- ordered Mg0.8Cd0.2S (No. 166): HSEsol net spin moment 0.00 Bohr magnetons per atom
- V2Fe3Ni9P7 (No. 174): r2SCAN meta-GGA (remark: the magnetic order is undecided) net spin moment 0.19 Bohr magnetons per atom
- RbNaAl2H4 (No. 11): r2SCAN meta-GGA net spin moment 0.00 Bohr magnetons per atom
- V3O5F (Pmn21): DFT (PBE) net spin moment 0.44 Bohr magnetons per atom
- Rb4K2Fe2O5 (C2/m): r2SCAN meta-GGA net spin moment 0.00 Bohr magnetons per atom
- LaCo3 (R-3m): r2SCAN meta-GGA net spin moment 0.96 Bohr magnetons per atom
- K4BaU3O12 (No. 148): r2SCAN+rVV10 net spin moment 0.00 Bohr magnetons per atom
- Ba2FeAuO6 (Fm-3m): r2SCAN+U net spin moment 0.00 Bohr magnetons per atom
- LiSc2Ge2 (No. 127): r2SCAN meta-GGA net spin moment 0.00 Bohr magnetons per atom
- Mn5O4F2 (No. 5): r2SCAN+U net spin moment 0.00 Bohr magnetons per atom
- LiBeN (No. 62): r2SCAN meta-GGA net spin moment 0.00 Bohr magnetons per atom
- CaLaFe2O6 (Pmn21): r2SCAN meta-GGA net spin moment 0.39 Bohr magnetons per atom
- Sr2Os2O7 (Imm2): r2SCAN meta-GGA net spin moment 0.00 Bohr magnetons per atom
- NaNiMn2O6 (No. 12): r2SCAN+U net spin moment 0.50 Bohr magnetons per atom
- GaRuO4 (I41md): r2SCAN meta-GGA net spin moment 0.00 Bohr magnetons per atom
- Rh2BeAl (Cmmm): r2SCAN meta-GGA net spin moment 0.00 Bohr magnetons per atom
- Rb3NiO2(O2)2 (No. 2): r2SCAN+U net spin moment 0.00 Bohr magnetons per atom
- Fe3Mo2O10 (No. 2): r2SCAN+U net spin moment 0.00 Bohr magnetons per atom
- Nd2CuO4-type La2PdO4: HSE06 hybrid DFT net spin moment 0.00 Bohr magnetons per atom
- Mg2Co3O8 (No. 2): r2SCAN+U net spin moment 0.00 Bohr magnetons per atom
- InGa2Al2Sb5 (No. 5): r2SCAN meta-GGA net spin moment 0.00 Bohr magnetons per atom
- Rb2FeO4 (Pnma): r2SCAN meta-GGA net spin moment 0.00 Bohr magnetons per atom
- NaCl-type barium oxide: r2SCAN+rVV10 net spin moment 0.00 Bohr magnetons per atom
- FeAuF6 (R-3): r2SCAN+U net spin moment 0.38 Bohr magnetons per atom
- trifluorosilane (No. 160): r2SCAN+D4 net spin moment 0.00 Bohr magnetons per atom
- TaMoB4 (No. 191): r2SCAN meta-GGA net spin moment 0.00 Bohr magnetons per atom
- EuCrO3 (Pnma): r2SCAN+U net spin moment 0.00 Bohr magnetons per atom
- RbNdTe2 (R-3m): r2SCAN+rVV10 (remark: 4f moments left out) net spin moment 0.00 Bohr magnetons per atom
- Ca6NiCdSn (Immm): r2SCAN meta-GGA net spin moment 0.00 Bohr magnetons per atom
- KAgS (No. 62): r2SCAN meta-GGA net spin moment 0.00 Bohr magnetons per atom
- ScTiNiB6 (No. 51): r2SCAN meta-GGA net spin moment 0.00 Bohr magnetons per atom
- LaTa2O5N (No. 123): r2SCAN meta-GGA net spin moment 0.00 Bohr magnetons per atom